First-principles data

Al(CH2CHCH2)(CH3)* dissociation into Al(CH2CHCH2)* and CH3* on the Al/Co-terminated CoAl(110) surface by harmonic transition-state theory on optB88-vdW//rev-vdW-DF2 (remark: the same calculation in rev-vdW-DF2 missed its lab check on barriers) -> log10 kf(200 °C) in s⁻¹ 2.6, log10 kf(300 °C) in s⁻¹ 4.1, log10 kf(400 °C) in s⁻¹ 5.1, log10 of the site-normalized backward rate constant in s⁻¹ at unit coverages, 300 °C 7.1